Crystal & Space group & System & Method & Result \\
\hline
Nb2PdS6 & C2/m & - & HSEsol & DOS near E_F (about ±0.4 eV) 0.081 states/eV per atom \\
KNaPdS2 & Cmc2_1 & (010) surface plane, slab thickness = 22.0 Å & HISS & VBM depth below vacuum 4.62 eV \\
Nb5Ta2 & R-3m & (0001) surface plane, slab thickness = 13.3 Å & vdW-DF-C09 & work function Φ 3.53 eV \\
vanadium dioxide(R) & - & (101) surface plane, slab thickness = 4.8 Å & r²SCAN & avg. NN distance r_NN 1.769 Å; slab thickness between the outermost nuclei 3.802 Å; closest atom–atom distance 1.765 Å \\